DFT results

We ran optB88-vdW//rev-vdW-DF2 on the reaction SiN(CH3)2* → N(CH3)2* + Si* on Ru/Si-terminated CsCl-type RuSi(110) precovered with 14.4 Si per nm² (cell cross-section 0.97 nm^2) (remark: the same calculation in rev-vdW-DF2 missed its lab check on clean surfaces' barriers; the surface itself rearranges; an adsorbed state may be short-lived) and found that its reverse barrier height, Eb,rev, from products at infinite separation on the surface is 1.01 eV.

We ran RPBE//rev-vdW-DF2 on the splitting of surface-bound SiHI2 into adsorbed SiI2 and one hydrogen adatom on the silicon-terminated (110) face of Mo3Si precovered with 4.4 chlorine atoms per square nanometer (cell cross-section 1.35 nm^2) and found that its reverse barrier height, Eb,rev, from products at infinite separation on the surface is 0.10 eV.

When the splitting of surface-bound SiH3Cl into surface-bound SiH2Cl and H on the Ni/Si-terminated (111) face of NiSi already carrying 2.6 PF3 adsorbates per square nanometer (cell cross-section 1.16 nm^2) is calculated with r²SCAN+rVV10//rev-vdW-DF2 (remark: the same calculation in rev-vdW-DF2 missed its lab check on clean surfaces' barriers), the reverse barrier height, Eb,rev, from products at infinite separation on the surface is 2.11 eV and the energy of the activated complex relative to the reactant in the gas phase is 0.06 eV.

We ran r²SCAN+rVV10//rev-vdW-DF2 on TiBr* decomposition into Ti* and Br* on the Al-terminated (110) surface of Al3Ti precovered with 5.7 Al(CH3) species per nm² (cell cross-section 1.4 nm^2) (remark: the same calculation in rev-vdW-DF2 missed its lab check on clean surfaces' barriers; the layer rearranges into a lower form than its reference; an adsorbed state may be short-lived; the layer has a lower arrangement that the search missed; the barrier may be too high, as the path starts above the reactants' lowest state; the saddle has no imaginary mode on a rigid slab; counts from the reactant's rearranged layer; the top may be too high, as its layer is in a higher form than the reactant's; the search may have missed a lower arrangement of the layer) and found that its reverse barrier height, Eb,rev, from products at infinite separation on the surface is 1.07 eV.

We ran RPBE//rev-vdW-DF2 on CH3OH* dissociation into CH3* and OH* on Mo(110) with 4.5 preadsorbed N(CH3)2 per nm² (cell cross-section 1.12 nm^2) (remark: the layer rearranges into a higher form than its reference, and a lower one may exist; only an estimate, as no saddle converged) and found that its reverse barrier height, Eb,rev, from products at infinite separation on the surface is 2.10 eV and its energy of the activated complex relative to the reactant in the gas phase is 1.62 eV.

We ran RPBE//rev-vdW-DF2 on the reaction Si3H8* → SiH3SiH2* + SiH3* on the Co/Si termination of CoSi(100) precovered by CO at 3.4 per nm² (cell cross-section 1.17 nm^2) (remark: the barrier may be too low, as DFT didn't follow the whole path) and found that its reverse barrier height, Eb,rev, from products at infinite separation on the surface is 2.01 eV, its energy of the activated complex relative to the reactant in the gas phase is -0.40 eV and its ΔETS relative to the clean surface (gas-phase reference for both) is 1.26 eV.

When AlH(CH3)2* ⟶ AlH(CH3)* + CH3* on Al/Co-terminated CoAl(110) with an Cl areal density of 6.6 atoms per nm² (cell cross-section 0.91 nm^2) is calculated with r²SCAN+rVV10//rev-vdW-DF2 (remark: the same calculation in rev-vdW-DF2 missed its lab check on clean surfaces' barriers; a bond is so stretched that an adsorbate may be little more than its pieces; an adsorbed state may be short-lived; the barrier may be too high, as the path starts above the reactants' lowest state; the slab's lower magnetic state isn't used; further bonds break past the saddle), the reverse barrier height, Eb,rev, from products at infinite separation on the surface is 0.70 eV.

When the reaction Si3H8* + I* → SiH3SiH2SiH2* + HI* on Si-terminated NbSi2(10-12) precovered with 5.2 I per nm² (1.53 nm² cell) is calculated with optB88-vdW//rev-vdW-DF2 (remark: the same calculation in rev-vdW-DF2 missed its lab check on clean surfaces' barriers; the layer rearranges into a higher form than its reference, and a lower one may exist; the barrier may be too high, as the path starts above the reactants' lowest state; the surface itself rearranges), the reverse barrier height, Eb,rev, from products at infinite separation on the surface is 1.40 eV.

When the reaction Si3H8* + F* → SiH3SiH2SiH2* + HF* on Si-terminated TaSi2(10-12) precovered with 15.7 F per nm² (1.53 nm² cell) is calculated with r²SCAN+rVV10//rev-vdW-DF2 (remark: the same calculation in rev-vdW-DF2 missed its lab check on clean surfaces' barriers; the surface itself rearranges; the layer rearranges into a lower form than its reference; the layer has a lower arrangement that the search missed; the barrier may be far too high, as the path may not begin at the reactant's lowest pose; the layer rearranges into a higher form than its reference, and a lower one may exist; the search may have missed a lower arrangement of the layer; may include a further rebuilding of the surface), the reverse barrier height, Eb,rev, from products at infinite separation on the surface is 1.84 eV.

We ran optB88-vdW//rev-vdW-DF2 on the reaction Si3H8* → SiH3SiHSiH3* + H* on Si-terminated MnP-type RhSi(011) (axes b < a < c) precovered with 4.4 CH2CHCH2 per nm² (cell cross-section 1.58 nm^2) (remark: the same calculation in rev-vdW-DF2 missed its lab check on clean surfaces' barriers; the layer rearranges into a higher form than its reference, and a lower one may exist; a pose with a barely broken bond is lower; an adsorbed state may be short-lived; the saddle has no imaginary mode on a rigid slab; the barrier may be too low, as DFT didn't follow the whole path) and found that its reverse barrier height, Eb,rev, from products at infinite separation on the surface is 1.21 eV.

We ran rev-vdW-DF2 on the reaction Al(CH3)* → Al* + CH3* on Al-terminated Al3Ta(110) precovered with 17.2 Al per nm² (1.4 nm² cell) (remark: this method missed its lab check on clean surfaces' barriers; the surface itself rearranges; the saddle has no imaginary mode on a rigid slab) and found that its reverse barrier height, Eb,rev, from products at infinite separation on the surface is 0.25 eV.

We ran rev-vdW-DF2 on CuI* decomposition to Cu* + I* over Al-terminated θ-CuAl2 (001) pre-covered by 15.7 Al nm⁻² (cell cross-section 1.46 nm^2) (remark: this method missed its lab check on clean surfaces' barriers; the surface itself rearranges; an adsorbed state may be short-lived) and found that its reverse barrier height, Eb,rev, from products at infinite separation on the surface is 0.18 eV.